Computed values

compound, symmetry, system, experiment, functional, remark, result
AgNi3AuSn, R3m, -, -, r2SCAN+rVV10, doubtful: the cell and its end members may not have kept one structure, formation energy referenced to the F-43m phases of AgNi4Sn and AgAu4Sn 45.52 meV per atom
Zr3N4, R-3m, -1.6% biaxial strain in the (0001) plane, unstrained Zr3N4 (phase not stated): band gap 2.2 eV (approximate value), TASK, -, calculated electronic band gap 1.62 eV
orthorhombic ScGe (scandium monogermanide), "Cmcm, orthorhombic", "+1.6% (001) biaxial strain, out-of-plane dimension fixed", -, HSE, -, calculated electronic band gap 0.00 eV
rhombohedral GaIn4P5, "R3m, rhombohedral", at the lattice parameters of In4GaAs5, "unstrained Ga0.2In0.8P (alloy, F-43m): band gap 1.54 eV (single crystal, 300 K, direct, absorption)", TM, -, calculated electronic band gap 0.32 eV